DFT results

MgSn2Sb2 (space group R-3m) by r2SCAN+rVV10 => volume 28.1 Å³ per atom
TlInSiF6 (space group Fm-3m) by r2SCAN+rVV10 => volume 16.1 Å³ per atom
ZnPtCrO3 (space group R3m) by r2SCAN+U => volume 11.4 Å³ per atom
Sr4Mn2NCl9 (space group I-42m) by r2SCAN+U+rVV10 => volume 25.5 Å³ per atom
GaZr3N5 (space group Cmc21) by r2SCAN meta-GGA => volume 12.5 Å³ per atom
VOsSi (space group Pnma) by r2SCAN meta-GGA => volume 13.9 Å³ per atom
Ba2V2Se5 (space group C2/m) by r2SCAN meta-GGA => volume 29.0 Å³ per atom
SrGePN3 (space group P3121) by r2SCAN meta-GGA => volume 16.7 Å³ per atom
MoO2I2 (space group C2/c) by r2SCAN+D4 => volume 25.1 Å³ per atom
Ag2RuCO2F6 (space group P-1) by r2SCANh => volume 16.4 Å³ per atom
Ti5C2S (space group P63/mmc) by r2SCAN meta-GGA => volume 13.5 Å³ per atom
Li4FeNbSi2O9(O2) (space group Pm) by r2SCAN meta-GGA => volume 10.3 Å³ per atom
Si3O6Br (space group C2/m) by r2SCAN meta-GGA => volume 19.8 Å³ per atom
Mo8O21 (space group R-3m) by r2SCAN+U => volume 17.2 Å³ per atom
LaFeSnO5 (space group P212121) by r2SCAN+U+rVV10 => volume 13.1 Å³ per atom
Sc3MoN5 (space group R-3m) by r2SCAN meta-GGA => volume 12.6 Å³ per atom
Cu3ScO3 (space group P2/c) by r2SCAN meta-GGA => volume 12.1 Å³ per atom
Ir2VO7 (space group Immm) by r2SCAN+rVV10 => volume 11.4 Å³ per atom
PtSeO5 (space group P-1) by r2SCAN+rVV10 => volume 13.0 Å³ per atom
CoSc2ZrO6 (space group P1) by r2SCAN+U => volume 11.8 Å³ per atom
CoSbO2(PO4) (space group P21/c) by r2SCAN+U+rVV10 => volume 11.4 Å³ per atom
Pt2CrTiO6 (space group Cmmm) by r2SCAN+U => volume 11.3 Å³ per atom
Li5Cd4Al2VS12 (space group P2) by r2SCAN meta-GGA => volume 21.9 Å³ per atom
LiVCo2 (space group Fm-3m) by r2SCAN meta-GGA => volume 11.0 Å³ per atom
CoRh3O6 (space group C2) by r2SCAN+U => volume 10.4 Å³ per atom
GaNb3N6 (space group Pna21) by r2SCAN meta-GGA => volume 11.8 Å³ per atom
Sr2TiReO6 (space group P4/mcc) by r2SCAN meta-GGA => volume 12.2 Å³ per atom
Ca4SiO2 (space group Pnma) by r2SCAN meta-GGA => volume 19.9 Å³ per atom
MgSnSb2 (space group I-42d) by r2SCAN+rVV10 => volume 34.3 Å³ per atom
Ge2Te (space group Pmmn) by r2SCAN+rVV10 => volume 26.8 Å³ per atom
PtC (space group R-3m) by r2SCAN+rVV10 => volume 10.7 Å³ per atom
In3C2 (space group P21/m) by r2SCAN meta-GGA => volume 19.8 Å³ per atom